DFT results

Task: estimate the TM result for MgHg5S2Te4 (space group P3m1) (+2.4% biaxial strain in the (0001) plane, other dimensions held).
Answer: elastic strain energy 10.49 meV/atom and average in-plane stress (tensile positive) 2.137 GPa